Calculated properties

| crystal | symmetry | observed | theory | result |
|---|---|---|---|---|
| BaCaMgSbAs | Cmc2_1 | - | r²SCAN+rVV10 | average electron effective mass 0.35 m_e |
| GdSbO4 | P2_1/c | - | hybrid DFT (HSE06) | calculated energy band gap 4.3 eV |
| TmRuSi | Pnma | - | DFT (r2SCAN) | mean atoms-in-molecules (AIM) charge on Tm 1.56 e; mean atoms-in-molecules (AIM) charge on Ru -1.28 e; mean atoms-in-molecules (AIM) charge on Si -0.28 e |
| KPb2Br5 | P21/c | refractive index = 2.191 (monoclinic, at 630 nm, middle principal value) | r²SCAN+rVV10 shifted to the HSE06 gap | static refractive index n(0) 2.18; electronic dielectric constant 4.75; index of refraction n for 589 nm light 2.28; birefringence Δn at long wavelengths 0.023; 589 nm birefringence 0.024; Abbe no. 16 |
| Rb2PuI4Cl2 | C2/m | - | r²SCAN+U | abs(CQ) for I 318 MHz; highest ν_NQR(I) 92.6 MHz; main component Vzz of the EFG tensor at Cl 4.95 ×10²¹ V/m²; EFG asymmetry parameter η at the Cl site 0.29; abs(CQ) for Cl 9.78 MHz; highest ν_NQR(Cl) 4.96 MHz |
| C12H10Cl2CuN2O5 | P-1 | - | r²SCAN+rVV10 | μ_0M_s 0.036 T |
| C20H10F4I2N4 | P-1 | - | r²SCAN+rVV10 | per-atom electron population of the occupied I(5p) states 4.8; occupied I 5p band center relative to the valence band maximum -1.71 eV; per-atom electron population of the occupied F(2p) states 5.2; occupied F 2p band center relative to the valence band maximum -6.33 eV |
| FeAu3 | P4/mmm | - | DFT (r2SCAN) | C_abs/V of a small sphere in water (400–700 nm) 23 μm²/μm³; C_abs/V of a small sphere in water (700–1350 nm) 3.4 μm²/μm³ |